DFT results

B2 potassium chloride, (110) surface, 13.2 Å film by PBE0@PBE -> E_vac − E_CBM 0.69 eV [expt.: KCl (Fm-3m): electron affinity 0.413 eV]
CdHgSSe (R3m), (11-20) surface, 4.2 Å film by LDA -> E_vac − E_CBM 4.37 eV